DFT results

TiN/o-Hf₀.₅Zr₀.₅O₂/TiN stack in short circuit ((001)-oriented Pca2_1 film, Ti-terminated (111) electrodes), 8 cation planes thick, ordered alloy, rock-salt TiN strained to fit the film, abrupt single-domain model, polarization counted from cubic fluorite, polarized from bottom to top, with one O vacancy between cation planes 4 and 5 from the bottom, on a site that is threefold in the bulk, one per 79 Å², neutral cell, planes counted from the interface that the polarization points away from; r2SCAN+rVV10 (remark: not checked against measurements; the film became distorted at an interface); defect-induced band shift relative to the Fermi level in cation plane 1 0.00 eV; defect-induced band shift relative to the Fermi level in cation plane 2 0.00 eV; defect-induced band shift relative to the Fermi level in cation plane 3 0.00 eV; defect-induced band shift relative to the Fermi level in cation plane 4 0.00 eV; defect-induced band shift relative to the Fermi level in cation plane 5 0.02 eV; defect-induced band shift relative to the Fermi level in cation plane 6 0.01 eV
polar orthorhombic Hf₀.₅Zr₀.₅O₂(001) thin film (space group Pca2_1) with cobalt-terminated CoSi₂(001) top and bottom electrodes shorted together, 8 cation planes thick, ordered alloy, fluorite-type CoSi2 strained to fit the film, abrupt single-domain model, polarization counted from cubic fluorite, polarized from bottom to top, with one O vacancy in the outermost layer at the bottom interface, one per 53 Å², neutral cell, planes counted from the interface that the polarization points away from; r2SCAN+rVV10 (remark: not checked against measurements; the electrode is strained by up to 5.1%); defect-induced band shift relative to the Fermi level in cation plane 1 -0.16 eV; defect-induced band shift relative to the Fermi level in cation plane 2 -0.13 eV; defect-induced band shift relative to the Fermi level in cation plane 3 -0.13 eV; defect-induced band shift relative to the Fermi level in cation plane 4 -0.09 eV; defect-induced band shift relative to the Fermi level in cation plane 5 -0.07 eV; defect-induced band shift relative to the Fermi level in cation plane 6 -0.04 eV
a shorted capacitor of polar (Pca21) Hf0.5Zr0.5O2 (111) between Ru(0001) electrodes, 6 cation planes thick, ordered alloy, hcp Ru strained to fit the film, abrupt single-domain model, polarization counted from cubic fluorite, polarized from bottom to top, with one added O atom in the bottom electrode, one per 45 Å², neutral cell, planes counted from the interface that the polarization points away from; r2SCAN+rVV10 (remark: not checked against measurements); defect-induced band shift relative to the Fermi level in cation plane 1 0.06 eV; defect-induced band shift relative to the Fermi level in cation plane 2 0.09 eV; defect-induced band shift relative to the Fermi level in cation plane 3 0.07 eV; defect-induced band shift relative to the Fermi level in cation plane 4 0.06 eV; defect-induced band shift relative to the Fermi level in cation plane 5 0.03 eV; defect-induced band shift relative to the Fermi level in cation plane 6 0.01 eV
short-circuited Pt(111)/Hf₀.₅Zr₀.₅O₂(111)/Pt(111) capacitor with the film in the ferroelectric Pca2_1 phase, 6 cation planes thick, ordered alloy, fcc Pt strained to fit the film, abrupt single-domain model, polarization counted from cubic fluorite, polarized from bottom to top, with one O vacancy in the outermost layer at the top interface, one per 45 Å², neutral cell, planes counted from the interface that the polarization points away from; r2SCAN+rVV10 (remark: not checked against measurements; an electrode reconstructed); defect-induced band shift relative to the Fermi level in cation plane 1 -0.05 eV; defect-induced band shift relative to the Fermi level in cation plane 2 -0.09 eV; defect-induced band shift relative to the Fermi level in cation plane 3 -0.12 eV; defect-induced band shift relative to the Fermi level in cation plane 4 -0.13 eV; defect-induced band shift relative to the Fermi level in cation plane 5 -0.15 eV; defect-induced band shift relative to the Fermi level in cation plane 6 -0.07 eV